Simulation summary

Crystal & Symmetry & System & Method & Result & experimental value \\
\hline
K3GaAs2 & Ibam, orthorhombic & - & rev-vdW-DF2 & D_calc 2.97 g/cm³ & - \\
FeScAs2O8 & P2/m, monoclinic & - & r2SCAN+U & D_calc 5.14 g/cm³ & - \\
CeIr4Al4 & P4/nmm, tetragonal & - & r2SCAN & D_calc 11.62 g/cm³; energy above the convex hull of competing phases -2 meV atom⁻¹; cohesion energy 6.21 eV atom⁻¹; density of states at the Fermi level 0.43 per eV per atom & - \\
Na3CoFeO4 & C2, monoclinic & - & r2SCAN & D_calc 3.69 g/cm³; cohesion energy 4.22 eV atom⁻¹ & - \\
K2AuAlAs2 & Ibam, orthorhombic & - & r2SCAN & D_calc 4.54 g/cm³; energy above the convex hull of competing phases 36 meV atom⁻¹; cohesion energy 3.02 eV atom⁻¹ & - \\
bcc Ca & - & - & PBE & D_calc 1.58 g/cm³; energy above the convex hull of competing phases 17 meV atom⁻¹; cohesion energy 1.89 eV atom⁻¹; density of states at the Fermi level 1.76 per eV per atom & density 1.52 g/cm³ (bcc, 753 K); Ca (fcc, Fm-3m): cohesive energy 1.82 eV per atom \\
NaAg2TaTe4 & P-42m, tetragonal & - & r2SCAN & D_calc 4.91 g/cm³; energy above the convex hull of competing phases 17 meV atom⁻¹; cohesion energy 3.41 eV atom⁻¹ & - \\
Eu2O3 & R-3c & - & r2SCAN & D_calc 7.53 g/cm³; energy above the convex hull of competing phases 78 meV atom⁻¹; cohesion energy 5.64 eV atom⁻¹ & Eu2O3 (Ia-3): density 7.42 g/cm³ (approximate); Eu2O3 (monoclinic, C2/m): cohesive energy 5.69 eV per atom (atomization enthalpy at 298 K, thermochemical cycle) \\
KAgHgI4 & I-4 & - & r2SCAN+rVV10 & D_calc 4.42 g/cm³; energy above the convex hull of competing phases 84 meV atom⁻¹; cohesion energy 2.14 eV atom⁻¹ & - \\
NaCaVF5 & C2/m, monoclinic & - & r2SCAN+U & D_calc 3.10 g/cm³ & - \\
Ni3Ge2P & Cmcm, orthorhombic & - & r2SCAN & D_calc 7.37 g/cm³; energy above the convex hull of competing phases 16 meV atom⁻¹; cohesion energy 4.51 eV atom⁻¹; density of states at the Fermi level 0.48 per eV per atom & - \\
Cs2HfF6 & P-3m1 & - & r2SCAN & D_calc 5.27 g/cm³; energy above the convex hull of competing phases -43 meV atom⁻¹; cohesion energy 5.17 eV atom⁻¹ & - \\
NbRhIr & Pnma & no spin & r2SCAN & D_calc 14.15 g/cm³; cohesion energy 6.90 eV atom⁻¹; density of states at the Fermi level 0.65 per eV per atom & - \\
ScCm3O6 & P2_1/c, monoclinic & - & r2SCAN & D_calc 10.27 g/cm³; energy above the convex hull of competing phases 68 meV atom⁻¹; cohesion energy 6.78 eV atom⁻¹ & - \\
Bi2HfO4Se & P4/mmm, tetragonal & - & vdW-DF-cx & D_calc 10.08 g/cm³; energy above the convex hull of competing phases 67 meV atom⁻¹ & - \\
Ba2InTaO6 & Fm-3m & - & r2SCAN+rVV10 & D_calc 7.80 g/cm³; energy above the convex hull of competing phases -78 meV atom⁻¹; cohesion energy 6.31 eV atom⁻¹ & - \\
KMn2O4 & C2/m, monoclinic & - & PBE & D_calc 3.78 g/cm³; energy above the convex hull of competing phases 19 meV atom⁻¹; cohesion energy 4.76 eV atom⁻¹; density of states at the Fermi level 0.50 per eV per atom & - \\
La2MgFeO6 & C2/m & - & r2SCAN+U & D_calc 6.30 g/cm³; energy above the convex hull of competing phases 13 meV atom⁻¹ & - \\
zircon-type TaBO4 & - & - & r2SCAN & D_calc 8.00 g/cm³; energy above the convex hull of competing phases -64 meV atom⁻¹; cohesion energy 7.14 eV atom⁻¹ & density 7.86 g/cm³ (behierite) \\
CdScInS4 & Imma, orthorhombic & - & r2SCAN & D_calc 4.15 g/cm³; energy above the convex hull of competing phases 20 meV atom⁻¹; cohesion energy 4.06 eV atom⁻¹ & - \\
cubic K2SnI6 & - & - & r2SCAN+rVV10 & D_calc 4.22 g/cm³; energy above the convex hull of competing phases 41 meV atom⁻¹; cohesion energy 2.48 eV atom⁻¹ & - \\
KNa2Bi & Fm-3m, cubic & - & r2SCAN+rVV10 & D_calc 4.10 g/cm³; cohesion energy 1.96 eV atom⁻¹ & - \\
Th7Si3 & P6_3mc, hexagonal & - & r2SCAN & D_calc 10.01 g/cm³; cohesion energy 5.96 eV atom⁻¹; density of states at the Fermi level 1.231 per eV per atom & - \\
spinel MnTi2O4 & - & - & r2SCAN & D_calc 4.56 g/cm³; cohesion energy 6.24 eV atom⁻¹; density of states at the Fermi level 0.439 per eV per atom & density 4.37 g/cm³ (spinel, pycnometry) \\
Cs3Ru4P4 & P4mm, tetragonal & spin polarisation off & r2SCAN+rVV10 & D_calc 5.44 g/cm³; cohesion energy 4.55 eV atom⁻¹; density of states at the Fermi level 0.506 per eV per atom & - \\
MnCo2RhP2 & Pmn2_1, orthorhombic & - & PBE & D_calc 8.00 g/cm³; energy above the convex hull of competing phases 28 meV atom⁻¹; cohesion energy 5.06 eV atom⁻¹; density of states at the Fermi level 0.58 per eV per atom & - \\
Mn2PN3 & P3_1, trigonal & - & r2SCAN+rVV10 & D_calc 4.71 g/cm³; energy above the convex hull of competing phases 19 meV atom⁻¹; cohesion energy 4.85 eV atom⁻¹ & - \\
MnPdAs & Pnma & - & r2SCAN & D_calc 8.16 g/cm³; energy above the convex hull of competing phases 30 meV atom⁻¹; cohesion energy 3.83 eV atom⁻¹; density of states at the Fermi level 0.26 per eV per atom & - \\
HfZrReTc3 & R3m, rhombohedral & - & r2SCAN & D_calc 12.23 g/cm³; energy above the convex hull of competing phases 33 meV atom⁻¹; cohesion energy 6.75 eV atom⁻¹; density of states at the Fermi level 1.11 per eV per atom & - \\
MnO & P6_3/mmc, hexagonal & - & r2SCAN+U & D_calc 5.35 g/cm³; energy above the convex hull of competing phases 56 meV atom⁻¹ & MnO (manganosite, Fm-3m): density 5.46 g/cm³ \\
LiRuBrF5 & P4/n, tetragonal & - & r2SCAN+rVV10 & D_calc 3.72 g/cm³; energy above the convex hull of competing phases 39 meV atom⁻¹; cohesion energy 3.84 eV atom⁻¹ & - \\
Fe3Si & Pm-3m & - & PBE & D_calc 7.13 g/cm³; energy above the convex hull of competing phases 61 meV atom⁻¹; cohesion energy 5.08 eV atom⁻¹; density of states at the Fermi level 0.71 per eV per atom & Fe3Si (D0_3, Fm-3m): density 7.182 g/cm³ (X-ray) \\